Calculations on thermal ALD of Cu on Cu(111) from [CuI]3, then HI, then H2 (doses: 10 Pa for 2 s then 100 Pa for 10 s then 100 Pa for 10 s, with 5 s purges) with a mean-field microkinetic model on r²SCAN+rVV10//rev-vdW-DF2 (worse than guessing on published processes) (remark: this model missed its lab check; growth may be false or begin too cold, as the functionals may put it too far downhill; self-limited growth) yield a net Cu loading per cycle at T = 400 °C of 1.0 atoms/nm².